Calculated properties

SrTa4O11 (space group P6322), Sb substituting for Ta (site 1 of 2), 1 in 8; r²SCAN; unit-cell parameter a 6.265 Å; c lattice constant 12.31 Å; mean dopant–neighbour distance over the 6 closest atoms 1.979 Å; volume change per atom -0.321 %
tin sulfide (SnS$_2$) (space group I4$_1$/amd), Ta incorporated on the Sn sublattice, site fraction 1/8; GGA-PBEsol; unit-cell parameter a 7.306 Å; c lattice constant 10.36 Å; mean dopant–neighbour distance over the 6 closest atoms 2.462 Å; volume change per atom -0.567 %
gallium aluminum nitride (Ga$_2$Al$_5$N$_7$) (space group Imm2), C incorporated on the N sublattice (site 2 of 4), dopant: C, 2.86%; r²SCAN; unit-cell parameter a 3.125 Å; unit-cell parameter b 21.78 Å; c lattice constant 4.421 Å; mean dopant–neighbour distance over the 4 closest atoms 1.970 Å; volume change per atom 0.528 %
ScPdGa4 (space group P21/m), Ge substituting for Ga (5-fold site), 1 in 16; r²SCAN; unit-cell parameter a 4.120 Å; unit-cell parameter b 6.637 Å; c lattice constant 7.777 Å; mean dopant–neighbour distance over the 5 closest atoms 2.591 Å; volume change per atom 0.248 %